Calculated properties

1. PdTeSe (P3m1, No. 156), neutral Te-site vacancy (VTe), relative to the pure elements, supercell of 27 atoms: DFT (r2SCAN) (remark: doubtful: it includes the strain energy of another functional's geometry) formation enthalpy 1.35 eV
2. LaCu2Ge2 (I4/mmm), neutral La-on-Cu antisite, 25-atom cell, from the pure elements: PET-OMAD-S (machine-learned potential) formation enthalpy 1.57 eV
3. alpha-Si3N4 (P31c, No. 159), neutral N-site vacancy (VN) (site 4 of 4), supercell of 28 atoms, under nitrogen-rich conditions: PET-OMat-S (machine-learned potential) formation enthalpy 4.89 eV
4. Hf2GeSiO8 (I-4, No. 82), neutral Si-on-Hf antisite defect (SiHf) (site 1 of 2), relative to the pure elements, supercell of 24 atoms: DFT-PBEsol (remark: doubtful) formation enthalpy 5.75 eV
5. ZB InAs, neutral As-site vacancy (VAs), supercell of 32 atoms, under indium-rich conditions: PET-OMat-S (machine-learned potential) formation enthalpy 1.71 eV
6. Bi2Mg2Sr (P-3m1, No. 164), neutral Mg-on-Sr antisite defect (MgSr), relative to the pure elements, supercell of 30 atoms: DFT (r2SCAN) formation enthalpy 2.56 eV
7. Mo3NbCN3 (P3m1, No. 156), neutral Nb-on-Mo antisite defect (NbMo) (site 1 of 3), relative to the pure elements, supercell of 32 atoms: PET-OMat-S (machine-learned potential) formation enthalpy -1.37 eV
8. cubic perovskite SnPbO3, neutral Sn-site vacancy (VSn), relative to the pure elements, supercell of 40 atoms: LAK formation enthalpy 11.19 eV
9. In3NPSb (P3m1), neutral N vacancy, 24-atom cell, from the pure elements: DFT-PBEsol formation enthalpy -1.21 eV
10. PdSeS (Pca21, No. 29), neutral Pd-site vacancy (VPd), relative to the pure elements, supercell of 24 atoms: SCAN (remark: doubtful: it includes the strain energy of another functional's geometry) formation enthalpy 1.61 eV
11. Ti4Cr2CN (P-3m1), neutral C vacancy, 32-atom cell, from the pure elements: DFT (r2SCAN) (remark: doubtful: it includes the strain energy of another functional's geometry) formation enthalpy 2.17 eV
12. marcasite-type RuAs2 (Pnnm), neutral As-on-Ru antisite, 24-atom cell, Ru-rich: rSCAN (remark: doubtful: it includes the strain energy of another functional's geometry) formation enthalpy 5.00 eV
13. WRu (P-6m2), neutral W-on-Ru antisite, 36-atom cell, Ru-rich: DFT-PBE (remark: doubtful: it includes the strain energy of another functional's geometry) formation enthalpy 0.99 eV
14. Ge3C (P3m1, No. 156), neutral C-site vacancy (VC), supercell of 36 atoms, under germanium-rich conditions: MACE-MPA-0 (machine-learned potential) formation enthalpy 0.21 eV
15. NbSeTe (Cm), neutral Se-on-Te antisite (site 1 of 3), 27-atom cell, from the pure elements: PBE+D3(BJ) formation enthalpy -0.66 eV
16. ordered MoSe1.5Te0.5 (P3m1, No. 156), neutral Mo-on-Se antisite defect (MoSe) (site 1 of 3), relative to the pure elements, supercell of 24 atoms: rev-vdW-DF2 formation enthalpy 4.91 eV